First-principles data

1. InGaZnO4 in a low-density amorphous state at 5.24 g/cm³, Ga atom (bonded to 4 O; 3.37 Å from the defect) at interstitial H (charge -1; as H on metal; nearest metals Ga at 1.6 Å, Zn at 1.7 Å, In at 3.3 Å, Ga at 3.4 Å and In at 3.4 Å): DFT (r2SCAN) (remark: such values missed their lab check; a learned potential made the glass; usually not the lowest form at this charge) ⁷¹Ga NMR quadrupolar coupling parameter C_Q -13.1 MHz, quadrupole asymmetry parameter η 0.08